Simulation summary

NbW3S2Se6 [P3m1], Te substituting for Se (site 1 of 6), 1 in 18; r2SCAN+D3(BJ); substitution energy: 0.89 eV
rhombohedral S₂Sb₂SnTe₂ [R3m], P dopant on a Te site (P_Te) (3-fold site), 1 in every 8 substituted; rev-vdW-DF2; substitution energy: 0.43 eV